Computed values

HSE06 on r2SCAN geometries predicts that Ru_i diffusion in hexagonal zirconium boride (space group P6/mmm) (remark: not checked against measurements; a hybrid on so coarse a k-mesh is unreliable in a metal) has an in-plane migration barrier, (001) plane of 2.46 eV.